Q: What does PBEsol+SOC give for the (001) surface of VCoAs in Pnma (10.3 Å film)?
A: The magnetic moment is 0.12 μB/atom.

Task: estimate the HSE06 result for a (100)-oriented surface of Rb₂MnHgCl₆ in Fm3̄m (film thickness 10.8 Å) (remark: not the ground state).
Answer: magnetic moment 0.50 μB/atom

Q: What does PBEsol give for a (110)-oriented surface of ScVAu₄ in P4/mmm (film thickness 9.7 Å)?
A: The magnetic moment is 0.31 μB/atom.

Q: What does PBEsol give for the (001) surface of WCr2 in I4/mmm (4.4 Å film)?
A: The magnetic moment is 1.67 μB/atom.

Q: What does PBEsol+SOC give for a (111)-oriented surface of AuCu3-type UPb₃ (film thickness 10.9 Å) (remark: not the ground state; doubtful)?
A: The magnetic moment is 0.53 μB/atom.

Q: What does HISS give for a (112̄0)-oriented surface of CrTi₂ZrN₄ in R3m (film thickness 6.1 Å)?
A: The magnetic moment is 0.37 μB/atom.

Task: estimate the r2SCAN result for a (101̄0)-oriented surface of Fe₇Co₂ in P3̄m1 (film thickness 6.9 Å).
Answer: magnetic moment 2.61 μB/atom

Task: estimate the r2SCAN result for the (11-20) surface of NiAg2Cu4 in R3m (6.6 Å film).
Answer: magnetic moment 0.09 μB/atom

Task: estimate the optB86b-vdW result for Tl₂ReCl₂Br₄ in C2/m (remark: not the ground state).
Answer: magnetic moment 0.33 μB/atom

Task: estimate the HSE06 result for a (100)-oriented surface of UCuPO in P4/nmm (film thickness 5.6 Å).
Answer: magnetic moment 0.50 μB/atom

Task: estimate the optB88-vdW result for a (010)-oriented surface of MnPt₂Zn₈ in Immm (film thickness 3.5 Å) (remark: not the ground state).
Answer: magnetic moment 0.39 μB/atom

Q: What does r2SCAN give for Hf₃TiMn₃Ir in Pmmm (remark: doubtful)?
A: The magnetic moment is 0.21 μB/atom.

Task: estimate the HSE06 result for a (010)-oriented surface of AgCoF₄ in Cmmm (film thickness 7.2 Å) (remark: not the ground state).
Answer: magnetic moment 0.67 μB/atom

Q: What does LAK give for a 2D slab of CrClBr₂ in C2/m (number of layers: 2)?
A: The magnetic moment is 0.75 μB/atom.

Q: What does WC give for a (112̄0)-oriented surface of Co₃Ag in P6̄m2 (film thickness 7.7 Å)?
A: The magnetic moment is 1.25 μB/atom.

Q: What does HSE03 give for MnS₂ in P3̄m1?
A: The magnetic moment is 1.00 μB/atom.